Q: What does r2SCAN give for K_Cd in cubic CdS (space group F-43m)?
A: The shortest K–S separation, defect charge +1 is 2.86 angstrom, the magnitude of the K displacement from its lattice site for defect charge +1 is 1.57 angstrom, the shortest K–S separation, defect charge 0 is 2.87 angstrom and the magnitude of the K displacement from its lattice site for defect charge 0 is 1.00 angstrom.

Q: What does r2SCAN ΔSCF on r2SCAN+rVV10 geometries give for a surface Al atom (bonded to 3 O, and to C and Co of the adsorbate; 0.5 Å above the adsorbate-free surface's top heavy atom) beside intact adsorbed dicobalt hexacarbonyl tert-butylacetylene on clean α-Al2O3(0001) slab (adsorbate coverage of 0.73 per nm²) (remark: its lab check passed, but had no case like this; its calibration, in a metal, may not carry over; a bond of the surface opens)?
A: The EB(Al 2p3/2) (adsorbate-free surface E_vac = 0, calibrated to one experimental line) is 79.25 eV.

Q: What does r2SCAN-D4//ωB97X-D3(BJ) give for gaseous CrCp(CO)2(NO) (name: dicarbonyl(cyclopentadienyl)(nitrosyl)chromium) (remark: not checked against measurements)?
A: The VDE of the anion is 1.61 eV.

Task: estimate the r2SCAN result for an O atom (bonded to 3 Ga; 3.03 Å from the defect) at an O vacancy with one H 3.5 Å away (charge -1; as H on metal; the missing O was bonded to 2 Ga and 1 Zn; the metals nearest to the vacant site are Ga at 1.3 Å, Ga at 1.8 Å, Zn at 2.1 Å, Ga at 3.2 Å and Ga at 3.5 Å) in a-Ga-Zn-O (cation ratio Ga:Zn = 2:1) (remark: not checked against measurements; a learned potential made the glass; metals trap two of the electrons; without the cell's charged background, about 0.2 eV higher per unit of positive charge; with the core hole its sign may differ).
Answer: initial-state O 1s binding energy relative to the average for oxygen in the defect-free film -0.73 eV and initial-state chemical shift of the O 1s XPS binding energy from the same atom's defect-free value -0.04 eV

Task: estimate the PW6B95-D3(BJ)//ωB97X-D3(BJ) result for the reactant complex of the gas-phase protolysis IrF6 + (CH3)2NNH2 → Ir(CH3N(CH3)NH)F5 + HF (quartet) (remark: not checked against measurements; strong spin-orbit coupling is left out).
Answer: ΔH_298 with respect to the isolated reactants -229.8 kJ mol⁻¹

Q: What does HSE06 ΔSCF on r2SCAN+rVV10 geometries give for a C atom (bonded to 3 H and Si; one of 3 alike) of intact adsorbed SiMe3(NMe2) on fluorinated ZnO(10-10) surface of wurtzite, 11.9 F per nm² (adsorbate coverage of 0.75 per nm²) (remark: its lab check passed, but had no case like this; the surface is metastable, as it has a lower form; a bond of the surface opens)?
A: The EB(C 1s) (adsorbate-free surface E_vac = 0, calibrated to one experimental line) is 290.82 eV.

Q: What does r2SCAN+rVV10 on r2SCAN geometries give for a-SiOₓ, x = 1.75, with a single Rh interstitial (averaged over the lowest-energy site in each cell) (remark: not checked against measurements; the glass is a bond-switching model; inside a band)?
A: The (2+/1+) CTL above the VBM is -0.79 eV.

Task: estimate the LAK on r2SCAN geometries result for a Zn atom (bonded to 4 O at 1.92 to 2.07 Å) in a-In-Zn-O (cation ratio In:Zn = 2:1) (quenched structure 8, no defects) (remark: such values missed their lab check; a learned potential made the glass).
Answer: ⁶⁷Zn NQCC (C_Q) 18.4 MHz

Task: estimate the r2SCAN molecular dynamics result for one impact of a neutral 25 eV Ar atom on hydroxylated m-HfO2 (-111) bearing 2.3 on-top OH/nm² and 2.3 bridge-bonded OH/nm² (perpendicular incidence, path 0.89 Å from one O lying 1.8 Å below the top and 1.97 Å from a second O lying 1.3 Å below the top, slab temperature 0 K, depths referenced to the highest host atom, positive downward) (remark: the total energy wasn't well conserved; one trajectory, not a mean).
Answer: Ek(slab) after 37.8 fs 9.22 eV, Ek(slab) after 52.5 fs 8.19 eV, Ek(slab) after 94.5 fs 8.82 eV, Ek(slab) after 111 fs 7.98 eV, Ek(slab) after 127.5 fs 7.03 eV and Ek(slab) after 160.5 fs 8.69 eV

Task: estimate the harmonic transition-state theory on r2SCAN+rVV10//rev-vdW-DF2 result for the reaction MoH2Cp2* + O* → MoH2(Cp)* + cyclo[CH(O)CHCHCHCH]* on Mo(110) precovered with 6.8 O per nm² (periodic surface cell of 1.75 square nanometres) (remark: the same calculation in rev-vdW-DF2 missed its lab check on clean surfaces' barriers; an adsorbate's ring lies on the surface, and has nearly left its metal; the barrier may be far too high, as the path may not begin at the reactant's lowest pose; the barrier may be too low, as DFT didn't follow the whole path; DFT didn't follow the whole path; may be too fast, as any rise to the separated fragments isn't counted).
Answer: log10 of the forward rate constant in site⁻¹ s⁻¹ at 200 °C and unit coverages -6.9, log10 of the forward rate constant in site⁻¹ s⁻¹ at 300 °C and unit coverages -3.5 and log10 of the forward rate constant in site⁻¹ s⁻¹ at 400 °C and unit coverages -1.1

Q: What does RPBE//rev-vdW-DF2 give for NiCl2* dissociation to NiCl* + Cl* on the Ni/Si termination of NiSi(111), Cl-precovered at 6.9 nm⁻² (periodic surface cell of 1.16 square nanometres) (remark: the saddle has no imaginary mode on a rigid slab; the layer rearranges into a higher form than its reference, and a lower one may exist)?
A: The ETS − E(gas-phase reactant) is -0.22 eV and the ΔEa,app (covered − clean), with gas-phase reference states is 2.55 eV.

Task: estimate the HSE06 result for Mg on Ti's site next to interstitial H in tetragonal SrTiO3 (space group I4/mcm) (charge 0, spin 1/2, about C1 symmetry, nucleus: O with 2 Ti at 1.95 to 1.98 Å and 3 Sr at 2.61 to 2.77 Å, 2.68 Å from the atom with the most spin) (remark: this charge is never the stable one; some of the distortion may be the host's own).
Answer: local p-channel spin population (PAW-sphere projection) 0.048 electrons